DFT (r2SCAN) predicts that ScZr3C (Pm-3m, No. 221) has a bulk modulus of 120 GPa. MACE-MPA-0 (machine-learned potential) predicts that AgNb3O8 (C2/c, No. 15) has a bulk modulus of 101 GPa. DFT (r2SCAN) predicts that BaAuH3 (R3m) has a theoretical band gap of 1.37 eV. r2SCAN+D3(BJ) predicts that HgZn2Se3 (C2) (remark: doubtful: it includes the strain energy of another functional's geometry) has an energy of formation of -0.53 eV per atom. DFT (PBEsol) gives Ba4Pb3O10 (I4/mmm) a volume of 16.4 Å³ per atom. DFT (PBEsol) predicts that LaCoGa3 (I4mm, No. 107) (using the LaCoSi3 cell parameters) has a resistivity from phonons at 300 K (in the basal plane) of 42.66 μΩ cm, a resistivity from phonons at 300 K (along c) of 77.87 μΩ cm, an electron-phonon coupling constant λ of 0.861 and an electrons' mean free path at 300 K of 2.785 nm. DFT (r2SCAN) gives ZrIr2In (Fm-3m, No. 225) an energy of formation of -0.65 eV per atom. DFT (r2SCAN) gives Cs2RbWF6 (Fm-3m, No. 225) a density of 5.212 g/cm³, a mean distance to the nearest neighbour of 2.367 Å, a lattice constant a of 9.388 Å and a mean distance from the Rb site to its 6 nearest neighbours of 2.641 Å.